Computed values

DFT-PBEsol predicts that Pt6Ni5P(001) in #71 (d_slab = 17.2 Å) has a work function of 5.36 eV. MACE-MPA-0+D3(BJ) (machine-learned potential) gives Ag4CdHgSi2Se2Te6 in Cm a ΔEf of -0.12 eV per atom. DFT-r2SCAN predicts that Pb substituting for W (site 2 of 2) in monoclinic WO3 in P21/c (1 in 8) (remark: doubtful) has a M_tot per cell of 2 μ_B. HSE03 predicts that Ni2CuAl3(110) in #123 (d_slab = 4.1 Å) has a calculated Eg of 0.00 eV.